formula & symmetry & case & functional & remark & result & observed \\
\hline
Ag₂S (silver sulphide) & Pn3̄m & - & LAK & - & theoretical band gap 1.91 eV & Ag2S (α, P21/c): band gap 0.9 eV (bulk, approximate value) \\
lanthanum aluminum antimonide (LaAl₂Sb₂) & P3̄m1 & in the unit cell of LaAl₂Ge₂ & PBEsol & - & resistivity times mean free path, ρλ (along c) 15.98 10⁻¹⁶ Ω m² & - \\
RbYTe2 & R-3m & - & r²SCAN & doubtful: it includes the strain energy of another functional's geometry & formation energy -1.67 eV per atom & - \\
GaBNP & P3m1 & (0001)-plane biaxial strain: +3%, cell clamped out of plane & PBEsol & doubtful: the gap is so narrow that the bands may be inverted & hole mass (harmonic mean over directions) 0.369 m_e & - \\
Al₂AsSb & P4̄m2 & -0.75% (001) biaxial strain & PBEsol & - & elastic constant C13 47.58 GPa; elastic constant C33 97.28 GPa; elastic constant C44 42.51 GPa; energy relative to the unstrained cell 0.867 meV/atom; mean in-plane stress, positive in tension -0.713 GPa; Poisson's ratio (Hill average) 0.276 & - \\
Ni-Cu-Al compound NiCuAl & I4mm & - & PW91 & - & volume 12.2 Å³ per atom & - \\
hafnium tin sulfide (HfSnS₄) & I4̄ & - & PBEsol & - & mean electron effective mass 0.61 electron masses & - \\
Zn₂SeTe & P4̄m2 & +2% [001] uniaxial strain & r2SCAN+rVV10 & - & hole mass (harmonic mean over directions) 0.242 m_e & - \\